{"compound": "orthorhombic Ca₂TiO₄", "space_group": "Pnma", "method": "DFT (r2SCAN)", "shortest Ti–O distance [Å]": 1.82, "shortest Ca–O distance [Å]": 2.31}
{"compound": "monoclinic Ti₄CN₃", "space_group": "P2/c", "method": "DFT (r2SCAN)", "shortest Ti–N distance [Å]": 2.09, "shortest Ti–C distance [Å]": 2.10}
{"compound": "chalcopyrite GaAlP₂", "method": "DFT (r2SCAN)", "shortest Al–P distance [Å]": 2.37, "shortest Ga–P distance [Å]": 2.37}
{"compound": "β-BiFeO3", "space_group": "Pnma", "method": "r2SCAN+U", "shortest Fe–O distance [Å]": 2.03, "shortest Bi–O distance [Å]": 2.28}
{"compound": "monoclinic CuSbTe", "space_group": "C2/m", "method": "r2SCAN+rVV10", "nearest-neighbour Cu–Cu distance [Å]": 2.55, "shortest Cu–Te distance [Å]": 2.58, "shortest Cu–Sb distance [Å]": 2.67}
{"compound": "Ba7Fe(BO3)6", "space_group": "P-1", "method": "DFT (r2SCAN)", "shortest B–O distance [Å]": 1.36, "shortest Fe–O distance [Å]": 1.90, "shortest Ba–O distance [Å]": 2.61}
{"compound": "triclinic CsBi₂CuBr₈", "space_group": "P1̄", "method": "r2SCAN+rVV10", "shortest Cu–Br distance [Å]": 2.23, "shortest Bi–Br distance [Å]": 2.69, "shortest Cs–Br distance [Å]": 3.51}
{"compound": "weberite-type La₃TaO₇", "method": "DFT (r2SCAN)", "shortest Ta–O distance [Å]": 1.99, "shortest La–O distance [Å]": 2.34}
{"compound": "monoclinic PbNpO₂(TeO₃)₂", "space_group": "C2/m", "method": "r2SCAN+rVV10", "shortest Np–O distance [Å]": 1.80, "shortest Te–O distance [Å]": 1.84, "shortest Pb–O distance [Å]": 2.48}
{"compound": "orthorhombic YScO₃", "space_group": "Ibca", "method": "DFT (r2SCAN)", "shortest Sc–O distance [Å]": 2.10, "shortest Y–O distance [Å]": 2.20}
{"compound": "orthorhombic InAlN₂", "space_group": "Pna2₁", "method": "DFT (r2SCAN)", "shortest Al–N distance [Å]": 1.88, "shortest In–N distance [Å]": 2.15}
{"compound": "orthorhombic MnSiN₂", "space_group": "Pna2₁", "method": "DFT (r2SCAN)", "shortest Si–N distance [Å]": 1.74, "shortest Mn–N distance [Å]": 2.09}